At the DFT (LDA) level, the Ni-Ag compound Ni<sub>2</sub>Ag<sub>3</sub> (Immm) (on the lattice of Ni2Cu3) shows a D(E) averaged from about 0.2 eV below to about 0.2 eV above E<sub>F</sub> of 0.824 states/eV per atom.

At the DFT-HSE06 level, the Ta-Sn compound TaSn<sub>2</sub> (P6<sub>2</sub>22) shows a D(E) averaged from about 0.2 eV below to about 0.2 eV above E<sub>F</sub> of 0.408 states/eV per atom and a relative total energy (Fddd phase taken as zero) of 120.1 meV/atom.

At the DFT-r2SCAN level, tin silicide (Sn<sub>3</sub>Si<sub>2</sub>) (Imma) shows a D(E) averaged from about 0.2 eV below to about 0.2 eV above E<sub>F</sub> of 0.034 states/eV per atom.

According to DFT-r2SCAN, lanthanum rhodium indium germanide (La<sub>2</sub>RhIn<sub>4</sub>Ge<sub>2</sub>) (I4/mmm) has a D(E) averaged from about 0.2 eV below to about 0.2 eV above E<sub>F</sub> of 0.411 states/eV per atom, a G<sub>H</sub> of 42.20 GPa, a Hill Young's modulus E<sub>H</sub> of 106.3 GPa, a stiffness matrix element C11 of 127.5 GPa, a stiffness matrix element C12 of 44.79 GPa and a stiffness matrix element C13 of 42.80 GPa.

According to rMS-RPBEl, titanium chromium ruthenium nitride (Ti<sub>2</sub>CrRuN<sub>4</sub>) (P3m1) has a D(E) averaged from about 0.2 eV below to about 0.2 eV above E<sub>F</sub> of 0.585 states/eV per atom.

At the DFT-PBEsol level, GeSi<sub>4</sub>C<sub>4</sub>Sn (Cm) shows a D(E) averaged from about 0.2 eV below to about 0.2 eV above E<sub>F</sub> of 0.092 states/eV per atom.

According to BEEF-vdW, TiW2Al5 (P4/mmm) (-0.5% uniaxial strain along [110]) has a D(E) averaged from about 0.2 eV below to about 0.2 eV above E<sub>F</sub> of 0.610 states/eV per atom, an energy difference ΔE with respect to the unstrained lattice of 0.291 meV/atom and an applied uniaxial stress (σ > 0 for tension) of -1.267 GPa.

At the BEEF-vdW level, strontium copper tin selenide (Sr<sub>2</sub>Cu<sub>2</sub>SnSe<sub>5</sub>) (C2/m) shows a D(E) averaged from about 0.2 eV below to about 0.2 eV above E<sub>F</sub> of 0.267 states/eV per atom.

According to DFT-r2SCAN, CoGeOS (P4/nmm) has a D(E) averaged from about 0.2 eV below to about 0.2 eV above E<sub>F</sub> of 0.460 states/eV per atom.

At the SOGGA level, Fe2Pd3Pt2Ni (Amm2) (-1.5% uniaxial strain along [010]) shows a D(E) averaged from about 0.2 eV below to about 0.2 eV above E<sub>F</sub> of 1.027 states/eV per atom, a spin polarization near E<sub>F</sub> of -35.84 %, a highest spin magnetic moment among all atomic sites of 2.909 μ_B and an applied uniaxial stress (σ > 0 for tension) of -4.558 GPa.

According to DFT (LDA), barium scandium rhodium oxide (BaScRhO<sub>6</sub>) (P312) has a D(E) averaged from about 0.2 eV below to about 0.2 eV above E<sub>F</sub> of 0.923 states/eV per atom and a highest spin magnetic moment among all atomic sites of 0.005 μ_B.

At the TM level, the Mo-Fe-Au compound MoFe<sub>4</sub>Au (F-43m) (remark: doubtful) shows a D(E) averaged from about 0.2 eV below to about 0.2 eV above E<sub>F</sub> of 0.688 states/eV per atom, a spin polarization near E<sub>F</sub> of 4.57 % and a highest spin magnetic moment among all atomic sites of 1.864 μ_B.

At the DFT-r2SCAN level, Pb<sub>2</sub>GeHgTe<sub>4</sub> (Cmmm) (on the lattice of Pb2SnHgTe4) shows a D(E) averaged from about 0.2 eV below to about 0.2 eV above E<sub>F</sub> of 0.335 states/eV per atom.

According to HISS, RuNi2Al3 (P-3m1) has a D(E) averaged from about 0.2 eV below to about 0.2 eV above E<sub>F</sub> of 0.325 states/eV per atom.

According to DFT-HSE06, calcium tantalum oxide (CaTaO<sub>2</sub>) (C2/m) has a D(E) averaged from about 0.2 eV below to about 0.2 eV above E<sub>F</sub> of 0.185 states/eV per atom and an average electron speed at the Fermi level of 8.463 10⁵ m/s.

According to WC, Al<sub>3</sub>Pd<sub>2</sub>RhY<sub>2</sub>La (Amm2) (-3% uniaxial strain along [001]) has a D(E) averaged from about 0.2 eV below to about 0.2 eV above E<sub>F</sub> of 0.641 states/eV per atom.

According to MS-B86bl, Al<sub>2</sub>In<sub>2</sub>P<sub>3</sub>Sb (R3m) has a D(E) averaged from about 0.2 eV below to about 0.2 eV above E<sub>F</sub> of 0.055 states/eV per atom.

At the r²SCAN+rVV10 level, W<sub>2</sub>NbSe<sub>2</sub>Te<sub>4</sub> (P3m1) shows a D(E) averaged from about 0.2 eV below to about 0.2 eV above E<sub>F</sub> of 0.448 states/eV per atom.

According to DFT (LDA), nickel tungsten antimonide (NiWSb<sub>2</sub>) (P6<sub>3</sub>/mmc) has a D(E) averaged from about 0.2 eV below to about 0.2 eV above E<sub>F</sub> of 0.408 states/eV per atom.

At the DFT-r2SCAN level, the Lu-Sc-Ga compound Lu<sub>4</sub>ScGa<sub>5</sub> (P4/mmm) shows a D(E) averaged from about 0.2 eV below to about 0.2 eV above E<sub>F</sub> of 0.423 states/eV per atom.

According to DFT-PBEsol, the Rh-Ni compound RhNi<sub>7</sub> (Fm-3m) has a D(E) averaged from about 0.2 eV below to about 0.2 eV above E<sub>F</sub> of 1.686 states/eV per atom, a spin polarization near E<sub>F</sub> of -62.73 %, a G<sub>H</sub> of 108.8 GPa, a Hill Young's modulus E<sub>H</sub> of 282.0 GPa, a stiffness matrix element C11 of 321.3 GPa and a stiffness matrix element C12 of 184.4 GPa.

At the MS-PBEl level, the Nb-Ru-Al compound NbRu<sub>2</sub>Al<sub>3</sub> (P4/mmm) (+1.12% shear strain between [001] and [100]) shows a D(E) averaged from about 0.2 eV below to about 0.2 eV above E<sub>F</sub> of 0.689 states/eV per atom, an energy difference ΔE with respect to the unstrained lattice of 0.696 meV/atom and a shear component of the stress tensor of 1.388 GPa.

According to PBEsol+SOC, the Sr-Cd-Mg compound SrCd<sub>4</sub>Mg (P4/mmm) has a D(E) averaged from about 0.2 eV below to about 0.2 eV above E<sub>F</sub> of 0.388 states/eV per atom.

At the DFT (LDA) level, the Au-Ni compound Au<sub>7</sub>Ni<sub>2</sub> (P-31m) shows a D(E) averaged from about 0.2 eV below to about 0.2 eV above E<sub>F</sub> of 0.622 states/eV per atom.

According to DFT (LDA), InSbSe2Te (P3m1) has a D(E) averaged from about 0.2 eV below to about 0.2 eV above E<sub>F</sub> of 0.065 states/eV per atom.

According to SCAN, beta1-AlCu<sub>3</sub> (Fm-3m) (-0.5% uniaxial strain along [111]) has a D(E) averaged from about 0.2 eV below to about 0.2 eV above E<sub>F</sub> of 0.254 states/eV per atom and an average electron speed at the Fermi level of 12.24 10⁵ m/s.

According to DFT-PBEsol, Al<sub>2</sub>Ga<sub>3</sub>N<sub>4</sub>Sb (Cm) (+3% biaxial strain in the (001) plane) has a D(E) averaged from about 0.2 eV below to about 0.2 eV above E<sub>F</sub> of 0.192 states/eV per atom and a mean biaxial stress (tension positive) of 4.673 GPa.

At the HISS+SOC level, Mn<sub>2</sub>VZrHf<sub>2</sub>Si<sub>4</sub> (Cm) (+2.4% uniaxial strain along [010], other dimensions held) shows a D(E) averaged from about 0.2 eV below to about 0.2 eV above E<sub>F</sub> of 0.344 states/eV per atom.

According to LAK, hexagonal Pd<sub>2</sub>Si has a D(E) averaged from about 0.2 eV below to about 0.2 eV above E<sub>F</sub> of 0.202 states/eV per atom.

At the DFT-PBEsol level, ZrAl3-type InPd<sub>3</sub> (-1.5% biaxial strain in the (110) plane) shows a D(E) averaged from about 0.2 eV below to about 0.2 eV above E<sub>F</sub> of 0.484 states/eV per atom, an energy difference ΔE with respect to the unstrained lattice of 5.107 meV/atom and a mean biaxial stress (tension positive) of -3.460 GPa.

At the optB88-vdW+SOC level, the Ir-Co compound IrCo<sub>5</sub> (P-62m) (+3.6% shear strain between [1-100] and [0001]) shows a D(E) averaged from about 0.2 eV below to about 0.2 eV above E<sub>F</sub> of 1.323 states/eV per atom, a highest spin magnetic moment among all atomic sites of 1.569 μ_B and a magnitude of the largest atomic orbital magnetic moment of 0.092 μ_B.

According to DFT-PBEsol, Ir7Ni3 (C2/m) (+0.75% biaxial strain in the (001) plane) has a D(E) averaged from about 0.2 eV below to about 0.2 eV above E<sub>F</sub> of 1.588 states/eV per atom, a spin polarization near E<sub>F</sub> of 1.87 %, a highest spin magnetic moment among all atomic sites of 0.261 μ_B, an energy difference ΔE with respect to the unstrained lattice of 2.466 meV/atom and a mean biaxial stress (tension positive) of 4.271 GPa.